compound	space group	system	theory	remark	calculated smallest valence-to-conduction band gap at the same k-point [eV]
Hf2CuIn	I4/mmm	(100) surface, 4.4 Å film	r2SCAN meta-GGA	doubtful: the gap is so narrow that the bands may be crossed or inverted	0.116